First-principles data

* CoIrTa4 in P4/mcc, tetragonal, (101) surface, t_film = 7.8 Å: HSE06 workfunction 4.40 eV
* AlLaSi2 in P-3m1, trigonal, (11-20) surface, t_film = 10.4 Å: PBEsol workfunction 3.68 eV
* Hf2TlC in P63/mmc, N substituting for C, 1 in 8: PBEsol substitution energy -1.75 eV
* Zr4N3 in I4/mmm: PET-OMat-S (machine-learned potential) heat of formation -1.60 eV/atom
* MgTi5Ni6 in C2/m: r2SCAN DOS near EF (about ±0.4 eV) 0.928 states/eV per atom
* Cu3In2Pd3 in Pmmm, orthorhombic, Pb dopant on an In site, 1 of 8 replaced: PET-OMAD-S (machine-learned potential) substitution energy 1.06 eV
* Al4P3As in Amm2, neutral P vacancy (site 3 of 4), 32-atom cell: v2-sregTM (remark: doubtful: the k-mesh, or the interpolation on it, may be too coarse) net spin magnetisation per cell 1.04 μ_B, maximum site-projected spin moment 0.067 μ_B
* Y3ScAg2 in P4/mmm: r2SCAN DOS near EF (about ±0.2 eV) 0.973 states/eV per atom
* O8P2SrV in C2/m, monoclinic, Se dopant on an O site (site 2 of 3), 1 of 24 replaced: r2SCAN0 calculated energy gap between occupied and unoccupied states 2.583 eV, net spin magnetisation per cell 3 μ_B, maximum site-projected spin moment 0.875 μ_B
* CoAgAl2 in P-3m1: GAM (remark: doubtful: it includes the strain energy of another functional's geometry) heat of formation -0.07 eV/atom
* Cd4STe5Zn2 in Cm, monoclinic, Se dopant on a Te site (site 1 of 5), 1 of 15 replaced: HSE06 (remark: doubtful: it includes the strain energy of another functional's geometry) substitution energy -0.44 eV
* AuSb in Fm-3m, cubic, (110) surface, t_film = 4.0 Å: r2SCAN DOS near EF (about ±0.2 eV) 0.766 states/eV per atom
* ClCrS in P3m1, trigonal: r2SCAN+rVV10 maximum site-projected spin moment 2.915 μ_B, orbital moment m_orb of the most strongly magnetic element -0.013 μ_B
* PtAu4Ag4 in I4/mmm: PBEsol c33 186.2 GPa, c44 49.04 GPa, Poisson's ratio (Voigt–Reuss–Hill average) 0.396, polycrystalline longitudinal sound velocity 3.612 km/s, transverse sound velocity vt of the polycrystalline aggregate 1.499 km/s, Debye temperature (elastic) 198.1 K
* Fe5Si in P4/mmm, tetragonal: LDA DOS near EF (about ±0.4 eV) 1.079 states/eV per atom, spin polarisation in the vicinity of the Fermi level 33.53 %, maximum site-projected spin moment 2.203 μ_B
* Ga3RhSr in I4mm, tetragonal, (100) surface, t_film = 10.8 Å: HSE06 calculated energy band gap 0.00 eV